DFT results

According to MACE-MPA-0 (machine-learned potential), Cd2SSe (I4_1/amd) has a mean atomic volume of 22 A^3/atom.

According to AM05, YCd2AsO6 (R3) (remark: doubtful: it includes the strain energy of another functional's geometry) has a ΔHf of -1.7 eV per atom.

At the PET-OMat-S (machine-learned potential) level, GaAlIn2As2PSb (Pm) shows a longitudinal sound speed in the polycrystalline material of 4.375 km s⁻¹, a transverse sound velocity vt of the polycrystalline aggregate of 2.466 km s⁻¹ and a Debye temperature from elastic constants of 270.9 K.

According to r²SCAN, Cu4P (I4/m) has a frequency of the lowest Γ-point optical mode (negative values denote imaginary frequencies) of 22.13 cm^-1.